{"formula": "Mg₅Zn", "sg": "Amm2, orthorhombic", "xc": "DFT (r2SCAN)", "B0 [GPa]": 43}
{"formula": "K₂TiN₂", "sg": "P3̄m1, trigonal", "xc": "GAM", "B0 [GPa]": 42}